compound; space group; functional; remark; result
CaCuIn₄; No. 63; r2SCAN; metallic, and in good metals electrons carry most of the heat; "B/G ratio 2.10; longitudinal sound velocity vL 3.66 km/s; transverse sound velocity 1.97 km/s; mean sound velocity vm 2.20 km/s; T_Debye 230 K; theoretical minimum κL 0.52 W m-1 K-1"
RbK₂Np₃S₈; No. 8; r2SCAN+rVV10; -; "ΔE_hull 119 meV atom⁻¹; cohesive energy per atom 4.62 eV/atom; density 4.28 g/cm3; formation energy with SOC -1.622 eV/atom"